Simulation summary

## orthorhombic Co1 Ge2 Ni1(010) surface [Pmc2₁, No. 26], 11.9-Å-thick slab
PET-MAD-S 1.6 (machine-learned potential) results
surface energy: 2.10 J/m2

## rhombohedral ordered In₀.₈Al₀.₂P₀.₆Sb₀.₄(010) surface [R3m, No. 160], 6.4-Å-thick slab
DFT (PBEsol) results
surface energy: 0.60 J/m2

## hexagonal S1 Ti1(112̄0) surface [P6̄m2, No. 187], 9.7-Å-thick slab
DFT (PBE) results
remark: doubtful: it includes the strain energy of another functional's geometry
surface energy: 1.71 J/m2

## cubic Mg₂Sn(111) surface, 15.6-Å-thick slab
optB88-vdW results
surface energy: 0.59 J/m2

## monoclinic Co1 Nb1 O4(001) surface [C2/m, No. 12], 12.2-Å-thick slab
PET-OMAD-S (machine-learned potential) results
surface energy: 1.11 J/m2

## tetragonal Si2 Sn1(100) surface [I4/mmm, No. 139], 6.7-Å-thick slab
DFT (PBEsol) results
surface energy: 0.46 J/m2

## BaSiN2 [Cmce], (001) surface, 7.7 Å film
DFT (PBE) results
surface energy: 1.25 J/m2

## hexagonal Au1 Bi3 Ga2(112̄0) surface [P6/mmm, No. 191], 10.9-Å-thick slab
DFT (PBEsol) results
surface energy: 0.29 J/m2

## TlBi2 [P6/mmm], (11-20) surface, 14.4 Å film
DFT (PBE) results
surface energy: 0.20 J/m2

## orthorhombic Mo1 Pt1(001) surface [Pmma, No. 51], 19.7-Å-thick slab
EAM (force field) results
surface energy: 2.08 J/m2

## CdAs [Pbca], (010) surface, 11.7 Å film
PW91 results
remark: doubtful: it includes the strain energy of another functional's geometry
surface energy: 0.45 J/m2

## rhombohedral ordered Mg₀.₅Zn₀.₅O(112̄0) surface [R3m, No. 160], 8.1-Å-thick slab
DFT (PBEsol) results
surface energy: 1.24 J/m2

## monoclinic Ge2 Ni1 Pt1(010) surface [P2₁/m, No. 11], 3.6-Å-thick slab
PBE+rVV10L results
remark: doubtful: it includes the strain energy of another functional's geometry
surface energy: 1.12 J/m2

## rutile-type SiO₂(001) surface, 6.7-Å-thick slab
PBE+D3(BJ) results
remark: doubtful: it includes the strain energy of another functional's geometry
surface energy: 3.08 J/m2
experimental value: SiO2 (phase not stated): mean surface energy 0.3 J/m²

## rhombohedral As1 B1 Ga1 Sb1(112̄0) surface [R3m, No. 160], 5.8-Å-thick slab
PBE+D3 results
remark: doubtful: it includes the strain energy of another functional's geometry
surface energy: 0.93 J/m2

## cubic Cu2 O1(111) surface [Pn3̄m, No. 224], 7.4-Å-thick slab
DFT (PBEsol) results
surface energy: 0.93 J/m2

## trigonal Al2 Ca1 Si2(112̄0) surface [P3̄m1, No. 164], 4.2-Å-thick slab
r2SCAN meta-GGA results
remark: doubtful: it includes the strain energy of another functional's geometry
surface energy: 0.94 J/m2

## rhombohedral Ag1 Al1(0001) surface [R3̄m, No. 166], 9.0-Å-thick slab
MACE-MPA-0 (machine-learned potential) results
surface energy: 0.74 J/m2

## tetragonal Ca1 H4 Rb2(001) surface [I4/mmm, No. 139], 7.3-Å-thick slab
PET-MAD-S 1.6 (machine-learned potential) results
surface energy: 0.18 J/m2

## 6H-ZnS(101̄0) surface, 11.1-Å-thick slab
PET-OMat-S (machine-learned potential) results
surface energy: 0.74 J/m2

## tetragonal Ni1 Ru1 Si2(110) surface [P4/mmm, No. 123], 8.2-Å-thick slab
RPBE results
remark: doubtful: it includes the strain energy of another functional's geometry
surface energy: 0.89 J/m2

## monoclinic Cu1 In1 S1 Se1(010) surface [Cc, No. 9], 8.1-Å-thick slab
DFT (PBE) results
surface energy: 0.34 J/m2

## B2 ZrRu(110) surface [Pm3̄m, No. 221], 13.7-Å-thick slab
DFT (PBE) results
remark: doubtful: it includes the strain energy of another functional's geometry
surface energy: 2.07 J/m2

## tetragonal Ba1 Ge1 Mg1(100) surface [P4/nmm, No. 129], 11.6-Å-thick slab
BLYP results
remark: doubtful: it includes the strain energy of another functional's geometry
surface energy: 0.53 J/m2

## Si3C [Imm2], (110) surface, 6.5 Å film
DFT-LDA results
remark: doubtful: it includes the strain energy of another functional's geometry
surface energy: 1.79 J/m2

## tetragonal Pb4 Pt1(101) surface [P4/nbm, No. 125], 8.9-Å-thick slab
DFT (PBEsol) results
surface energy: 0.55 J/m2

## Ni3Ga [Pm-3m], (111) surface, 4.1 Å film
PET-OMat-S (machine-learned potential) results
surface energy: 1.65 J/m2

## Hg2AsI [R3m], (11-20) surface, 4.5 Å film
DFT-LDA results
surface energy: 0.16 J/m2

## orthorhombic Co1 Fe2 Ni1(110) surface [Pmmm, No. 47], 3.9-Å-thick slab
EAM (force field) results
surface energy: 1.59 J/m2

## orthorhombic ordered Hf₀.₅Zr₀.₅N(100) surface [Pmmn, No. 59], 6.3-Å-thick slab
DFT (PBEsol) results
surface energy: 2.77 J/m2

## rhombohedral ordered PbS₀.₅Se₀.₅(112̄0) surface [R3̄m, No. 166], 8.6-Å-thick slab
SevenNet-l3i5 (machine-learned potential) results
surface energy: 0.22 J/m2

## orthorhombic Ir1 Si2 Ti1(100) surface [Pmn2₁, No. 31], 5.9-Å-thick slab
DFT (PBE) results
surface energy: 1.38 J/m2